* In₂YNaI₆ [R3, no. 146], neutral vacancy on the I sublattice (V_I) (site 1 of 2), cell size N_atoms = 30: GGA-PBEsol mean outward NN displacement Δr around the defect -0.448 angstrom, greatest distance moved by any host atom 1.283 angstrom